First-principles data

With PBE0-D3(BJ), we obtain for the gas-phase reaction AlCl2(OEt) → AlCl2 + OEt a length of the Al-O bond to the dissociating ligand before dissociation of 1.665 angstrom, a Σ(Wiberg-Mayer bond orders) to the leaving ligand of 0.81, a reciprocal of the compliance constant of the bond that breaks of 434 N/m, a q<sub>Bader</sub>(leaving ligand) in the reactant of -0.82 e and a vertical electronic dissociation energy (unrelaxed fragments) of 463 kJ/mol.

Calculations on the gas-phase reaction AlH3(thf) → AlH3 + THF (thf: tetrahydrofuran) with PBE0-D3(BJ) yield a length of the Al-O bond to the dissociating ligand before dissociation of 1.966 angstrom, a Σ(Wiberg-Mayer bond orders) to the leaving ligand of 0.36, a reciprocal of the compliance constant of the bond that breaks of 110 N/m, a q<sub>Bader</sub>(leaving ligand) in the reactant of -0.01 e and a vertical electronic dissociation energy (unrelaxed fragments) of 131 kJ/mol.

With PBE0-D3(BJ), we obtain for the gas-phase reaction Al(dmamp)3 → Al(dmamp)2 + dmamp (dmamp: 1-dimethylamino-2-methyl-2-propoxo) a length of the Al-O bond to the dissociating ligand before dissociation of 1.719 angstrom, a length of the Al-N bond to the dissociating ligand before dissociation of 4.465 angstrom, a Σ(Wiberg-Mayer bond orders) to the leaving ligand of 0.68, a reciprocal of the compliance constant of the bond that breaks of 322 N/m, a q<sub>Bader</sub>(leaving ligand) in the reactant of -0.86 e and a vertical electronic dissociation energy (unrelaxed fragments) of 507 kJ/mol.

With PBE0-D3(BJ), we obtain for the gas-phase reaction Al(OiPr)3 → Al(OiPr)2 + OiPr a length of the Al-O bond to the dissociating ligand before dissociation of 1.684 angstrom, a Σ(Wiberg-Mayer bond orders) to the leaving ligand of 0.80, a reciprocal of the compliance constant of the bond that breaks of 405 N/m, a q<sub>Bader</sub>(leaving ligand) in the reactant of -0.84 e and a vertical electronic dissociation energy (unrelaxed fragments) of 478 kJ/mol.

Calculations on the gas-phase reaction AlCl2(OSiMe3) → AlCl2 + OSiMe3 with PBE0-D3(BJ) yield a length of the Al-O bond to the dissociating ligand before dissociation of 1.658 angstrom, a Σ(Wiberg-Mayer bond orders) to the leaving ligand of 0.81, a reciprocal of the compliance constant of the bond that breaks of 466 N/m, a q<sub>Bader</sub>(leaving ligand) in the reactant of -0.83 e and a vertical electronic dissociation energy (unrelaxed fragments) of 540 kJ/mol.

Calculations on the gas-phase reaction AlEt3(thf) → AlEt3 + THF (thf: tetrahydrofuran) with PBE0-D3(BJ) yield a length of the Al-O bond to the dissociating ligand before dissociation of 1.980 angstrom, a Σ(Wiberg-Mayer bond orders) to the leaving ligand of 0.36, a reciprocal of the compliance constant of the bond that breaks of 98 N/m, a q<sub>Bader</sub>(leaving ligand) in the reactant of 0.00 e and a vertical electronic dissociation energy (unrelaxed fragments) of 126 kJ/mol.

With PBE0-D3(BJ), we obtain for the gas-phase reaction AlMe2(O2CH) → AlMe2 + O2CH a length of the Al-O bond to the dissociating ligand before dissociation of 1.936 angstrom, a Σ(Wiberg-Mayer bond orders) to the leaving ligand of 0.77, a q<sub>Bader</sub>(leaving ligand) in the reactant of -0.89 e and a vertical electronic dissociation energy (unrelaxed fragments) of 589 kJ/mol.